First-principles data

Ge4 S1 Se2 Te1 in Pm, +4.5% uniaxial strain parallel to [010] by DFT (LDA) → electron effective mass 0.21 m_e
Bi1 Cs2 F6 Tl1 in Fm-3m by DFT-PBE → electron effective mass 0.43 m_e
Cd2 S4 Se1 Zn3 in R3m, (0001) plane strained biaxially by -2.4% by DFT-PBEsol → electron effective mass 0.12 m_e
Sn2Ge2SeTe3 in Cm by revPBE (remark: doubtful) → electron effective mass 0.26 m_e
Al2 As2 In2 P1 Sb1 in C2 by PBEsol+D3(BJ) → electron effective mass 0.05 m_e
Al3 As6 B2 Ga1 in Cm by DFT (LDA) → electron effective mass 0.22 m_e
O6 Sn1 Sr1 Y2 in R32 by DFT-r2SCAN → electron effective mass 0.47 m_e
Al2 In1 N3 in Cc by LAK → electron effective mass 0.28 m_e